First-principles data

TS1 (aqueous Ta–O cleavage by HF$_{2}$⁻, TaO(OH)$_{2}$-OTaO(OH)$_{2}$ cluster model of Ta$_{2}$O$_{5}$), 6 further explicit waters, etchant at 1 mol/L, a path on which the metal first binds the new group; at this point: Ta-F forms by B3LYP-D4/C-PCM -> internuclear distance of the scissile Ta–O bond to the leaving group 1.957 Å, abs(ν$_{imag}$) 102 cm⁻¹, Ta-F distance (forming bond) 3.025 Å, angle between the forming bond and the leaving-group bond 76 deg
intermediate that forms as the OH⁻ ion splits the Al–As bond of an aqueous AlCl2(H2O)-AsH2 cluster used to model AlAs, 3 further explicit waters, etchant at 1 mol/L, hydrolysis; at this point: with the bond broken and no new group other than water on the metal by ωB97M-V/SMD//B3LYP-D4 -> IAO partial charge of the central Al 1.25 e, net atomic charge of the leaving As from IAO population analysis -0.61 e
HfO$_{2}$:(La,P) in the polar Pca2₁ phase, on 3.12% and 3.12% of cation sites respectively, zero stress, one Hf$_{30}$LaPO$_{64}$ special quasirandom structure (SQS) by r2SCAN+rVV10 -> mean Born dynamical charge of La 4.31 e, mean Born dynamical charge of Hf 5.20 e, mean Born dynamical charge of P 4.11 e, mean Born dynamical charge of O -2.57 e
(CH$_{3}$)$_{3}$CNH$_{2}$(ads) → CH$_{3}$C(CH$_{2}$)(CH$_{3}$)NH$_{2}$(ads) + H(ads) on Rh(111) at a F precoverage of 9.9 nm⁻², slab area 1.01 × 10⁻¹⁴ cm² per cell by optB88-vdW//rev-vdW-DF2 (remark: the same calculation in rev-vdW-DF2 missed its lab check on clean surfaces' barriers) -> activation barrier relative to the adsorbed reactant 0.70 eV, transition-state destabilization relative to the clean surface, both energies referenced to the gas (positive = less stable) -1.07 eV
polar orthorhombic ZrO$_{2}$ (space group 29) with cation-site Er at 6.25% and compensating O vacancies on 1.56% of the O sublattice, (001)-oriented film at -2% epitaxial strain, biaxial, one Zr$_{30}$Er$_{2}$O$_{63}$ special quasirandom structure, uniform switching in which polar layers become spacers and vice versa by DFT-LDA (remark: not checked against measurements) -> activation barrier for ferroelectric switching 30.0 meV per formula unit, energy offset of the reversed-polarization state from the starting state, without dopant migration 21.2 meV per formula unit, half the switched polarization along c 54.0 μC/cm2
Ge(100)-(2×1), with one OH and one H on each dimer, and every OH on the same side of the row, band of the scissor of CH2 bonded to C and N (mixed with the antisymmetric deformation of CH3 bonded to C; antisymmetric deformation of CH3 bonded to N; 3 modes per cell) at the reacting site after the step O-H* + Hf(NEtMe)4 → O-Hf(NEtMe)3* + HNEtMe, 1.3 nm² cell by rev-vdW-DF2 (remark: not checked against measurements; the product may have lower forms) -> out-of-plane IR intensity per cell 0.6 km/mol
bare Ru(0001) surface, band of the symmetric N-C stretch of CH3 bonded to N (one mode per cell) at the reacting site before the step NMe2* → NMe* + CH3* (earlier: NMe2 is adsorbed alone), computational cell 1.0 nm² in area by rev-vdW-DF2 (remark: such values missed their lab check in r2SCAN+rVV10) -> harmonic vibrational wavenumber ν̃ 900 cm⁻¹
amorphous 3:1:2 indium-gallium-zinc oxide, O atom (bonded to 1 In, 1 Ga and 1 Zn; 3.28 Å from the defect) at an O vacancy holding one H (charge -1; as H on metal; the missing O was bonded to 1 In, 1 Ga and 2 Zn; nearest metals Ga at 2.0 Å, Zn at 2.1 Å, Zn at 2.1 Å, In at 2.5 Å and Ga at 3.3 Å) by LAK on r2SCAN geometries (remark: such values missed their lab check; a learned potential made the glass; it may ionize in a larger cell; metals trap two of the electrons, and in HSE06 such forms are almost never as stable as charge +1) -> ¹⁷O quadrupole coupling C_Q (eQV_zz/h) 3.12 MHz